{"compound": "Ge2H4O2SSe", "space_group": "Pc", "method": "HISS", "calculated band gap [eV]": 3.63}
{"compound": "Fe3PdNi12", "space_group": "P4/mmm", "method": "HISS", "remark": "doubtful: the cell isn't fully relaxed", "calculated band gap [eV]": 0.00}
{"compound": "Cu4ScInAl2S4Se4", "space_group": "C2", "method": "HSE06", "calculated band gap [eV]": 2.12}
{"compound": "C4H4N6Te5", "space_group": "P21/c", "method": "HSE06+D3", "calculated band gap [eV]": 1.27}
{"compound": "Sn2InCu4Sb", "space_group": "Pmm2", "method": "PBEsol", "calculated band gap [eV]": 0.00}
{"compound": "PdTl2F3Br", "space_group": "Amm2", "method": "vdW-DF-cx", "calculated band gap [eV]": 1.02}
{"compound": "C5H5NO3S", "space_group": "P21/c", "system": "under an applied pressure of 3 GPa", "method": "rMS-RPBEl", "calculated band gap [eV]": 3.05}
{"compound": "Sn3Ga2Mg2", "space_group": "P-1", "method": "HSE06", "calculated band gap [eV]": 0.00}
{"compound": "Ni7FeB4", "space_group": "Cmm2", "method": "HSE12", "calculated band gap [eV]": 0.00}
{"compound": "IrHfSi5", "space_group": "P4/mmm", "method": "HSE06", "calculated band gap [eV]": 0.00}
{"compound": "MgCd5Se4Te2", "space_group": "P3m1", "system": "uniaxial strain ε = +0.8% along [11-20]", "method": "SOGGA", "remark": "doubtful: the gap is so narrow that the bands may be crossed or inverted", "calculated band gap [eV]": 0.13}
{"compound": "AgLiB2S4", "space_group": "I-4", "method": "r2SCAN", "calculated band gap [eV]": 2.35}